First-principles data

Crystal  Space group  System  Theory  Remark  Result
TeBr(NH$_2$)⁻(g) → TeBr(g) + NH$_2$⁻(g)  -  -  ωB97M-V//ωB97X-D3(BJ)  not checked against measurements  energy of dissociation at 0 K 3.18 eV
RuAl  Pm-3m, #221  Sc_Ru at the (112) APB, with a shift of 1/2[11-1], after sliding sideways from the ideal structure  DFT (r2SCAN)  not checked against measurements  E$_{seg}$ at the site nearest the fault plane, negative for binding -0.851 eV
substitutional C on an O site near the amorphous Al$_2$O$_3$/amorphous InGaZnO$_4$ interface  -  2.8 Å into the amorphous InGaZnO4 from interface 1  TASK  one site in one model; shallow levels aren't counted; includes a wider rearrangement of the stack  stable charge q between the valence and conduction band edges of a-InGaZnO$_4$ 4 e
non-crystalline InGaZnO$_4$ formed by cooling at 3 kelvin per picosecond  -  Ga atom (bonded to 5 O; 3.72 Å from the defect) at interstitial H (charge +1; as a hydroxyl; nearest metals Zn at 2.4 Å, Zn at 2.4 Å, In at 2.5 Å, Ga at 2.6 Å and Ga at 2.9 Å)  DFT (r2SCAN)  not checked against measurements; a learned potential made the glass; includes a lasting rearrangement of the glass; without the cell's charged background, about 0.2 eV higher per unit of positive charge; with the core hole its sign may differ  initial-state Ga 1s core-level binding energy shift relative to the Ga average in the defect-free film -0.07 eV; Ga 1s BE shift (initial state only, same atom, defective minus pristine) 0.06 eV
amorphous Al$_2$O$_3$ with 7.2 OH per 100 Å² of surface  -  reaction O-H* + MoO2Cl2 → O-MoO2Cl* + HCl at a full inhibitor layer of iodoethane (bound by EtI + H* → C2H5* + HI; 4.5 per nm²), 1.11 nm² cell  ωB97M-V//r2SCAN+rVV10  not checked against measurements; a higher saddle may lie on the way; an unconfirmed saddle; one patch of a glass that a learned potential made; the slab has a lower form  apparent activation energy relative to the separated reactants -0.52 eV; E$_a$ from the adsorbed state 0.55 eV
gaseous PH2(vinyl)  -  name: vinylphosphine  B2GP-PLYP-D3(BJ)//ωB97X-D3(BJ)  not checked against measurements  vertical ionization energy 9.69 eV; adiabatic ionisation potential (AIP) 8.61 eV
F⁻ attack on a GeH$_2$(SiH$_3$)-SiH$_3$ cluster representing SiGe with Ge–Si bond rupture in aqueous medium  -  3 further explicit waters, etchant at 1 mol/L, direct path with no adduct  ωB97M-V/SMD//B3LYP-D4  this method missed its lab check; ωB97M-V's barriers for Ge and SiGe are far above those from measured etch rates  Gibbs energy of activation at 25 °C taken as the largest increase from the reactants or any preceding minimum 168.5 kJ mol⁻¹; log10 of the Eyring rate constant per bond (s⁻¹) at 25 °C and 1 M etchant -16.7; Eyring log(k$_2$/M⁻¹ s⁻¹) per bond at 25 °C and infinite dilution -16.7
amorphous Si$_3$N$_4$ surface with 4.3 NH$_2$ nm⁻² and 4.3 NH nm⁻²  -  Mo(CO)6 adsorbed on a full inhibitor layer of butanoic acid (bound by nPrCOOH + NH2* → C4H7O2* + NH3; 4.3 per nm²), 1.16 nm² cell  ωB97M-V//r2SCAN+rVV10  not checked against measurements; one patch of a glass that a learned potential made; the slab has a lower form  E$_{ads}$ of the molecule (negative = bound) -0.58 eV
4H-SiC  P63mc  Fe on Si's site, 4H polytype, charge +1, spin 3/2, on the hexagonal site of Si, about C3v symmetry, nucleus: Fe with 4 C at 1.94 to 1.95 Å, part of the defect and with the most spin  hybrid DFT (HSE06)  transition-metal guests' couplings missed their lab check; the ground state is unsure; the orbital term is left out, and may be large  ⁵⁷Fe principal HFCC (least of the three by magnitude) -2.17 MHz; ⁵⁷Fe hyperfine principal value of intermediate magnitude -11.9 MHz; ⁵⁷Fe hyperfine A-tensor principal value (largest in magnitude) -11.9 MHz; core-polarization contribution to the ⁵⁷Fe isotropic hyperfine coupling constant -35.3 MHz
polar orthorhombic (Pca21) HfO2 with Y on 6.25% of the cation sites, Ti on 3.12% of the cation sites and compensating vacancies on 1.56% of the O sites  -  stress-free, one quasi-random Hf29Y2TiO63 cell, single domain, axis 1 the long one and 3 along the polarization as counted from fluorite  r2SCAN+rVV10  not checked against measurements  elastic constant C$_{44}$ 88 GPa; elastic constant C$_{55}$ 85 GPa; elastic constant C$_{66}$ 125 GPa
Mo(110)-(2×1)-O (θ = 1/2, 3-fold hollow sites)  -  Ti atom (in Cl3Ti; bonded to 3 Cl, and to 2 O of the surface) of the adsorbed product of the step TiCl4 → TiCl3* + Cl*, coverage 0.89 per nm²  r2SCAN on r2SCAN+rVV10 geometries  the product may have lower forms  Bader charge on Ti in the ground state 1.95 e; net Bader charge of the core-ionized titanium atom, core-hole charge included 1.59 e; change in adsorbate Bader electron population from the ground state to the core-hole state (overestimates electron transfer) 1.24
a-Al$_2$O$_3$/a-In$_3$GaZn$_2$O$_8$ interface with a nearby oxygen vacancy  -  2.4 Å into the amorphous In3GaZn2O8 from interface 2, total charge 0, reaction: the O vacancy + H2 → 2 H on its cations  DFT (r2SCAN)  one path at one site in one model; only H's modes are counted; not checked against measurements  vibrational zero-point term in the forward activation barrier for ¹H -0.140 eV; zero-point energy correction to the forward activation energy, with deuterium -0.099 eV; ΔZPE of the reverse barrier with hydrogen -0.108 eV; zero-point energy correction to the reverse barrier for deuterium -0.077 eV; zero-point energy correction to the reaction energy, with hydrogen -0.031 eV; zero-point energy contribution to ΔE of reaction, with deuterium -0.022 eV